Computed values

- B substituting for Si at the coincidence interface of B20 CoSi(001) with Ta-terminated WC-type TaN(0001), one solute atom per 1.54 nm², matched at 8:21 surface cells, rotated by 0°, TaN strained by -0.5% and -1.5%: r²SCAN (remark: not checked against measurements; an idealized interface, with no sites tried inside the TaN; the host has moments that may be an artifact; the interface was relaxed in a higher electronic state; the conductor would break within itself first) free-surface segregation energy from a substitutional site in bulk CoSi (negative if bound), solute on the CoSi fracture surface -0.27 eV
- neutral Ca atom interacting with a neutral Ga atom in vacuum, lowest electronic state found, relative to the separate atoms: scalar-relativistic PBE0 (remark: not checked against measurements) V(r = 0.5 Å) 1146.9 eV, V(r = 0.6 Å) 612.9 eV, V(r = 0.7 Å) 357.4 eV, V(r = 0.8 Å) 224.3 eV, V(r = 0.9 Å) 147.2 eV, V(r = 1 Å) 98.30 eV
- amorphous Ga2O3 (a-Ga2O3), O atom (bonded to 4 Ga; 3.69 Å from the defect) at an O vacancy holding two H (charge +2; as one H on metal and a hydroxyl; the missing O was bonded to 3 Ga; nearest metals Ga at 1.8 Å, Ga at 1.8 Å, Ga at 2.6 Å, Ga at 3.1 Å and Ga at 3.5 Å): r²SCAN (remark: not checked against measurements; a learned potential made the glass; without the cell's charged background, about 0.2 eV higher per unit of positive charge; with the core hole its sign may differ) initial-state contribution to the O 1s binding energy shift from the average over O atoms in the defect-free film 0.55 eV, O 1s BE shift (initial state only, same atom, defective minus pristine) 0.35 eV
- a 5-atom Pt cluster on bare cubic TaN(100), distorted, lowest form found, unreacted with the surface: RPBE (remark: the same calculation in r2SCAN+rVV10 missed its lab check; a soft, vacancy-free slab, unlike the real crystal) energy gain per atom on clustering of isolated adatoms (positive if clustering is favourable) 0.51 eV, energy per metal atom referenced to the bulk phase of the metal 0.11 eV, per-atom atomisation energy of the adsorbed cluster into gas-phase atoms, leaving the clean slab 4.72 eV
- aqueous-phase Si(OSiH3)(SiH3)2-SiH3, before any attack on the bond shown by the dash: B3LYP-D4/C-PCM Si-Si bond distance (bond to the leaving group) 2.354 angstrom
- half-Heusler MgPdSb in F-43m, cubic, (111) top surface, current along [10-1], single crystal with fully diffuse surfaces: r²SCAN + a Boltzmann size-effect model (remark: not checked against measurements; its bulk resistivity comes from a calculation that missed its lab check) resistivity of a 5 nm wide square wire at 295 K 35.3 uOhm cm, resistivity of a 10 nm wide square wire at 295 K 22.4 uOhm cm, resistivity of a 20 nm wide square wire at 295 K 16.0 uOhm cm
- amorphous In-Zn oxide (In:Zn = 1:3), In atom (bonded to 6 O; 3.77 Å from the defect) at an O vacancy holding one H (charge -1; as H on metal; the missing O was bonded to 4 Zn; nearest metals Zn at 1.3 Å, Zn at 1.7 Å, Zn at 1.7 Å, Zn at 2.8 Å and In at 3.3 Å): r²SCAN (remark: not checked against measurements; a learned potential made the glass; it may ionize in a larger cell; metals trap two of the electrons, and in HSE06 such forms are almost never as stable as charge +1; includes a lasting rearrangement of the glass; without the cell's charged background, about 0.2 eV higher per unit of positive charge; with the core hole its sign may differ) initial-state contribution to the In 1s binding energy shift from the average over In atoms in the defect-free film -0.12 eV, In 1s BE shift (initial state only, same atom, defective minus pristine) 0.08 eV
- β-Mo2N(001) surface reaction Mo(NH)Cl4(ad) + H(ad) → Mo(NH)Cl3(ad) + HCl(ad) (Mo/N termination): harmonic transition-state theory on optB88-vdW//rev-vdW-DF2 (remark: the same calculation in rev-vdW-DF2 missed its lab check on barriers; the program warned about an electronic state; close to its periodic image, so may depend on the cell's size; only an estimate, as no saddle converged) lg(k_rev/s⁻¹) at 300 °C, site-normalised, unit coverages -2.6
- sapphire (Al2O3), P_Al, neutral: r²SCAN distance between P and its 3 nearest O neighbours 1.72 angstrom, P–O stretching force constant for the 3 nearest O neighbors 7.2 eV/Å², phosphorus–oxygen separation for the 4th to 6th closest neighbouring oxygen atoms 2.40 angstrom, k_stretch(P–O) for the 4th–6th nearest O 1.5 eV/Å²
- HfZrO4 in Pc, interstitial H, polar orthorhombic phase, Hf and Zr in alternate (001) planes, charge +1, C1 symmetry, local vibrational mode: the 3rd highest of 3, a bend or wag of H across its bond to O: r²SCAN (remark: may lie within the host's longitudinal optical band) fraction of the mode's kinetic energy localized on the defect's H atom 0.83, normalized kinetic energy distribution (KED) weight in the mode for a neighboring O atom 0.97 Å away from the defect's H 0.05
- Ge(100)-(2×1), with one OH and one H on each dimer, and every OH on the same side of the row, band of the O-H stretch of OH bonded to Ge (the higher in wavenumber of 2 such; one mode per cell) at the reacting site after the step O-H* + HfCl4 → O-HfCl3* + HCl, 1.3 nm² cell: rev-vdW-DF2 (remark: the product may have lower forms) ω_harm 3639 cm-1
- hexagonal SnTa3S6 in P6_3/mcm, hexagonal, r2SCAN structure: r²SCAN areal ballistic conductance for transport normal to the (0001) plane 0.0559 ×10¹⁵ S/m², areal ballistic conductance for transport normal to the (10-10) plane 0.249 ×10¹⁵ S/m², areal ballistic conductance for transport normal to the (11-20) plane 0.250 ×10¹⁵ S/m², areal ballistic conductance for transport normal to the (10-11) plane 0.236 ×10¹⁵ S/m²
- Al-substituted 4H-SiC (P63mc, dopant concentration 7.6×10²⁰ cm⁻³, 1.56% of C positions), periodic array of neutral dopants, site beside 4 Si (hexagonal), at the undoped r2SCAN lattice, site symmetry 3m, no spin-orbit coupling: LAK on r²SCAN geometries (remark: not checked against measurements; another form is close in energy, and other methods may prefer it) calculated mean energy of the second-lowest minority-spin impurity band in the gap (above the valence band edge) 1.49 eV, calculated bottom of the second-lowest minority-spin impurity band in the gap (above the valence band edge) 1.23 eV, calculated top of the second-lowest minority-spin impurity band in the gap (above the valence band edge) 1.68 eV, filling of the second-lowest minority-spin impurity band in the gap 50 %, share on Al of the second-lowest minority-spin impurity band in the gap 21 %, contribution from atoms neighbouring the Al impurity to the second-lowest-lying minority-spin defect band in the gap 32 %
- the reaction CH3C(CH3)O* → CH3CCH3* + O* on Si-terminated C49-TiSi2(021) (axes a < c < b): rev-vdW-DF2 (remark: this method missed its lab check) ETS − E(gas-phase reactant) -0.98 eV
- cubic SiC (3C, F-43m) with 3.7% of the carbon atoms replaced by aluminum (1.8×10²¹ cm⁻³), periodic array of neutral dopants, at the undoped r2SCAN lattice, no spin-orbit coupling: TASK on r²SCAN geometries (remark: not checked against measurements; the valence band edge is ill-defined) calculated mean energy of the second-lowest majority-spin impurity band in the gap (above the valence band edge) 1.32 eV, calculated bottom of the second-lowest majority-spin impurity band in the gap (above the valence band edge) 0.99 eV, calculated top of the second-lowest majority-spin impurity band in the gap (above the valence band edge) 1.65 eV, filling of the second-lowest majority-spin impurity band in the gap 99 %, share on Al of the second-lowest majority-spin impurity band in the gap 20 %, projection of the second-lowest majority-spin in-gap impurity band onto the atoms adjacent to Al 30 %
- reactant complex of the gas-phase protolysis MoO2Cl2 + (CH3)3CNH2 → MoO2((CH3)3CNH)Cl + HCl, singlet: ωB97X-D3(BJ) d(H–Cl) for the bond formed by the reaction 2.52 angstrom, Mayer bond order of the new H–Cl bond made by the reaction 0.00
- O2 as a molecular interstitial in an amorphous oxide with cation composition Ga:Zn = 1:5, at a site beside a void where it rests at charge 0 as a triplet O2 molecule, with O bonded to no metal, and O bonded to Zn at 2.38 Å: DD-PBE0 (remark: a learned potential made the glass; not checked against measurements, and a related check on crystals missed; one site in one model; includes a lasting rearrangement of the glass) Ec − ε(0/2-) 1.42 eV, Ec − ε(-/2-) 1.14 eV
- amorphous WO3 with 4.1 OH per nm² (a model of tungsten's native oxide), reaction [C2H3O2]* + Hf(NMe2)4 → NMe2* + [C2H3O2]Hf(NMe2)3 (Hf(NMe2)4 = tetrakis(dimethylamido)hafnium) at a full inhibitor layer of acetic acid (bound by AcOH + OH* → C2H3O2* + H2O; 3.4 per nm²), less one molecule per cell,, 1.46 nm² cell: rev-vdW-DF2//r²SCAN+rVV10 (remark: not checked against measurements; from a constrained structure, not a true saddle; may be too low, as electrons probably enter the slab's coarsely sampled conduction band; one patch of a glass that a learned potential made) apparent activation energy relative to the separated reactants 0.42 eV, Ea from the adsorbed state 1.69 eV
- an intermediate of the gas-phase reaction Hf(CH3O)(MeCp)2(CH3) + cyclo[NHSiH2NHSiH2] → Hf(NHSiH2NHSiH2OCH3)(MeCp)2(CH3), singlet, with both the old and the new bonds; second reactant: a molecular model of a silazane ring of two Si; surface modeled: silicon nitride: r²SCAN-D4//ωB97X-D3(BJ) (remark: not checked against measurements; a structure keeps a stray imaginary mode) relative enthalpy at 298 K (vs. separated reactants) -57.6 kJ/mol
- the reaction C2* → 2 C* on Al-terminated γ-TiAl(110): RPBE//rev-vdW-DF2 (remark: not checked against measurements) reaction energy relative to isolated adsorbed species, without coadsorbate interactions -0.31 eV
- monoclinic HfO2 in P2_1/c, monoclinic, Sc_Hf, net spin 1 μB at charge 0 and 0 μB at charge -1: DD-r²SCAN (remark: the same atoms are lower as another defect; the host also self-traps holes; such values missed their lab check) E_abs for hole photoemission to the valence band from q = 0 (vertical) 2.44 eV
- vacancy-compensated 12.5 cation% La-doped ZrO2 in the polar Pca21 structure (3.12% of O sites vacant, layer-by-layer dopant filling of adjoining cation planes stacked along a), stress-free, Zr28La4O62 cell, uniform polarization reversal through the tetragonal structure: HSE06 on r²SCAN+rVV10 geometries (remark: not checked against measurements; a more distorted form of the stress-free polar phase is lower; the tetragonal structure is distorted; the reversed state isn't stable) ΔE‡ to reach the t phase 14.9 meV per formula unit
- bare Ru(0001), reaction WCl5 → WCl3* + Cl* + Cl* (in which further bonds part too), 1.01 nm² cell: r²SCAN+rVV10 (remark: this method missed its lab check on barriers) Ea from the adsorbed state 0.18 eV, apparent activation energy relative to the separated reactants -5.16 eV
- amorphous SiO2 surface with an OH density of 4.1 nm⁻², reaction O-[C3H9Si]* + WCl5 → O-WCl4* + [C3H9Si]Cl at a full inhibitor layer of (dimethylamino)trimethylsilane (bound by SiMe3(NMe2) + H* → SiC3H9* + C2H7N; 2.8 per nm²), less one molecule per cell,, 1.45 nm² cell: r²SCAN+rVV10 (remark: not checked against measurements; one patch of a glass that a learned potential made; the slab has a lower form) E(adsorbed products) − E(separated reactants) -0.52 eV, ΔEr for non-interacting reactants going to non-interacting products -0.17 eV
- surface-bound HF on silicon-terminated CoSi2(111): RPBE//rev-vdW-DF2 (remark: the same calculation in rev-vdW-DF2 missed its lab check) adsorption energy E_ads (negative = bound) -0.09 eV
- Si(111) surface with each topmost Si atom bonded to one H atom, etch step (*Si)Si(OH)3 + H2O(g) → *SiH + Si(OH)4(g) (H2O breaking the last Si-Si back bond; once the site has reacted with 2 H2O), 1.15 nm² cell: HSE06-D3(BJ)//r²SCAN+rVV10 with a CCSD(T) cluster correction (remark: not checked against measurements) pre-reaction adsorption energy (negative = favorable) -0.44 eV
- gas-phase reaction Al(iPr-amd)Cl2 → Al(iPr-amd)Cl + Cl, iPr-amd: N,N'-diisopropylacetamidinate: r²SCAN-D4//PBE0-D3(BJ) (remark: not checked against measurements) heat of reaction, ΔH, at 298 K 513.1 kJ/mol
- bilayer of α-In2Se3-type Ga2Se3 (fourfold side up) on α-In2Se3-type Ga2Se3 (fourfold side down) sliding from AbBcA BaCcB to AbBcA CbAaC stacking, sites lettered from the bottom, anions in capitals: r²SCAN+rVV10 (remark: this method missed its lab check) width of a shear domain wall in the Frenkel–Kontorova model 4.13 nm
- amorphous In-Ga-Zn oxide (In:Ga:Zn = 5:1:6), Zn atom (bonded to 4 O; 2.96 Å from the defect) at an O vacancy (charge +2; the missing O was bonded to 1 In, 1 Ga and 2 Zn; nearest metals Zn at 2.0 Å, Ga at 2.1 Å, In at 2.3 Å, Zn at 2.8 Å and Zn at 3.0 Å): LAK on r²SCAN geometries (remark: such values missed their lab check; a learned potential made the glass) ⁶⁷Zn quadrupolar coupling constant C_Q 21.1 MHz
- vacancy-compensated Mg-doped HfO2 (monoclinic, P21/c) with 6.25% Mg on cation sites and 3.12% vacancies on O sites, clamped to the polar phase's (111) plane at 0% biaxial strain, in its own lowest orientation, one quasi-random Hf30Mg2O62 cell: r²SCAN+rVV10 (remark: the monoclinic phase is strongly distorted) Born effective charge Z* of Mg (average) 2.25 e, Born effective charge Z* of Hf (average) 5.11 e, Born effective charge Z* of O (average) -2.55 e
- 6-atom Nb cluster on the W(110) surface, lowest flat-lying form: r²SCAN+rVV10 shortest intracluster Nb–Nb distance 2.67 angstrom, closest contact with a surface W atom 2.58 angstrom, overall charge state of the cluster from Bader charge analysis 1.37 e, net Hirshfeld spin moment of the cluster 0.8 μB, adhesion energy of the cluster to the support, without cluster relaxation energy (positive = attractive) 26.18 eV
- second transition state in the aqueous cleavage of the Si-H bond of Si(SiH3)(CH3)(OH)-H (a cluster model of silicon with carbon) by F⁻, 3 further explicit waters, etchant at 1 mol/L, associative path; at this point: Si-H breaks: ωB97M-V/SMD//B3LYP-D4 Wiberg index of the scissile Si–H bond to the leaving group 0.08, IAO net charge q(Si) of the central atom 1.45 e, leaving-hydrogen IAO charge -0.51 e